Calculated properties

According to PET-OMAD-S (machine-learned potential), Hf4AsPTe4 (C2/m) (remark: doubtful: it includes the strain energy of another functional's geometry) has an enthalpy of mixing ΔH_mix from the R-3m end members Hf2PTe2 and Hf2AsTe2 of -0.834 meV per atom.